DFT results

According to optB88-vdW, Sn at the Ga position (site 2 of 2) in Ga2 In1 N3 in P6$_{3}$mc (1 of 12 replaced) (remark: doubtful: it includes the strain energy of another functional's geometry) has a substitution energy of 2.06 eV.

According to PBE+D3(BJ), a neutral Se-on-S antisite (site 3 of 6) in Sn2S3Se in P3m1 (36-atom cell, from the pure elements) has a formation energy of 0.25 eV.

According to DFT-PBEsol, the (11$\bar{2}$0) facet of CuPt-ordered GaAlAs$_{2}$ (slab thickness = 18.0 Å) has a mean distance to the nearest neighbour of 2.442 Å, a distance between the film's outermost nuclei of 16.52 Å and a shortest distance between two atoms of 2.420 Å.

According to HSE06@PBE, a free-standing 2D crystal of Pb1 Se1 in Cmcm (1L) has an ionization energy of 4.76 eV.

According to DFT-PBEsol, N substituting for O (site 6 of 8) in Zr2TiGeO8 in Cm (4.17% N) has a lattice constant a of 11.71 Å, a lattice constant b of 3.858 Å, a lattice constant c of 7.391 Å, a mean distance from the doped site to its 3 nearest neighbours of 2.096 Å and a change in volume per atom of 0.334 %.

According to SevenNet-l3i5 (machine-learned potential), a neutral Sr vacancy in BaSr2Ti3O9 in P4/mmm (30-atom cell, from the pure elements) (remark: doubtful: the cell's symmetry or starting geometry may have kept it from a lower structure) has a formation energy of 8.45 eV.

At the DFT-PBEsol level, Y5In3O12 in P1 shows a volume of 13.2 Å³ per atom.

According to DFT-PBE, Pb at the As position (site 1 of 2) in As2 Br3 Cu6 P3 in R3 (1 of 4 replaced) has a lattice constant a of 11.70 Å, a lattice constant c of 7.991 Å, a mean distance from the doped site to its 4 nearest neighbours of 2.972 Å and a change in volume per atom of 3.050 %.